Simulation summary

1. cubic NiRh₃ (space group No. 221), H in an interstitial position: r2SCAN binding energy for single-H insertion -0.16 eV, lattice volume expansion due to a single hydrogen interstitial 2.1 Å3, net spin moment change of the simulation cell after inserting one hydrogen atom -0.32 Bohr magnetons, net moment loss −ΔM on addition of one H atom 0.32 Bohr magnetons
2. orthorhombic Al₂Te₂S (space group No. 44): r2SCAN+rVV10 cell volume per atom 28.8 Å3/atom
3. monoclinic lanthanum diselenide (space group No. 14): r2SCAN+rVV10 rigidity modulus 38 GPa, Young modulus 96 GPa
4. β-magnesium pyrophosphate, spin polarization neglected: r2SCAN+U computed smallest direct gap 6.58 eV
5. tetragonal Ba₃In₂O₆ (space group No. 139), neutral O vacancy, O-rich chemical potentials: r2SCAN formation energy 3.78 eV
6. tetragonal ZrSe (space group No. 109): r2SCAN+rVV10 ρ_calc 7.08 g/cm³, formation energy with respect to competing phases 18 meV per atom, cohesive energy (E_coh) 5.92 eV per atom, N(EF) 0.01 per eV per atom
7. tetragonal zirconium sesquioxide (space group No. 115), (100)-oriented surface: PBEsol work function 3.24 eV
8. cubic CaYNi₄ (space group No. 216): r2SCAN cell volume per atom 15.0 Å3/atom
9. tetragonal Li₃Mg₂Zn₂NbS₈ (space group No. 81): SCAN E_f -1.26 eV per atom
10. HfCoAuZn (space group I-4m2), (112) surface: r2SCAN surface energy 1.74 J/m^2
11. hexagonal Nb₁₆InPbSi₆C₈ (space group No. 187): r2SCAN formation energy with respect to competing phases 92 meV per atom, cohesive energy (E_coh) 6.72 eV per atom, N(EF) 0.37 per eV per atom
12. tetragonal Ir₄Sn₅ (space group No. 116), (104)-oriented surface: r2SCAN surface energy 1.27 J/m^2
13. tetragonal Sc₂Hf₃C₂N₃ (space group No. 139): r2SCAN ρ_calc 9.65 g/cm³, formation energy with respect to competing phases 36 meV per atom, cohesive energy (E_coh) 7.38 eV per atom, N(EF) 0.13 per eV per atom
14. rhombohedral Cu₂₉O₁₆ (space group No. 166): r2SCAN E_f -0.47 eV per atom
15. monoclinic Sb₈Te (space group No. 12), (201̄)-oriented surface: r2SCAN+rVV10 work function 4.25 eV
16. tetragonal Na₂Li₈O₅ (space group No. 129): r2SCAN B0 80 GPa
17. orthorhombic ScAl₃N₄ (space group No. 65): r2SCAN B0 254 GPa
18. cubic Bi₂Zn₃S₆ (space group No. 217): r2SCAN+rVV10 ρ_calc 4.80 g/cm³, formation energy with respect to competing phases 83 meV per atom, cohesive energy (E_coh) 3.24 eV per atom
19. NbNF2 (space group P3121): PBEsol cell volume per atom 15.9 Å3/atom
20. Fe3Zn3B (space group Pm): r2SCAN ρ_calc 6.88 g/cm³, formation energy with respect to competing phases 273 meV per atom, cohesive energy (E_coh) 3.36 eV per atom, N(EF) 0.35 per eV per atom
21. SnSiO2F4 (space group Cmme): r2SCAN+rVV10 ρ_calc 2.77 g/cm³, formation energy with respect to competing phases 105 meV per atom, cohesive energy (E_coh) 4.90 eV per atom
22. monoclinic Nd₆Dy₉H₄O₁₅F₁₁ (space group No. 8): r2SCAN (remark: 4f moments left out) magnetic moment per atom 0.00 Bohr magnetons per atom
23. monoclinic MnPt₄ (space group No. 10), (001)-oriented surface: r2SCAN (remark: on (001), next to Pt) r²SCAN barrier height ΔE‡ for dissociating adsorbed H₂ 0.00 eV, transition-state energy ETS for dissociative adsorption of H₂ (r²SCAN) -0.19 eV, EFS(H₂ dissociation, adjacent fragments, r²SCAN) -0.79 eV
24. Pt3Se2S4 (space group P3m1): r2SCAN+rVV10 rigidity modulus 33 GPa, Young modulus 82 GPa